KCa4Sb3 (P4/mmm, No. 123)
functional: MS0
ΔH_f: -0.80 eV/atom

ordered MgSe0.5Te0.5 (R-3m, No. 166)
functional: rMS-RPBEl
ΔH_f: -1.02 eV/atom

Sb3GaS3Se3 (R3, No. 146)
functional: DFT (PBEsol)
ΔH_f: -0.24 eV/atom

CaZnGa2 (R-3m, No. 166)
functional: r2SCAN-L
ΔH_f: -0.35 eV/atom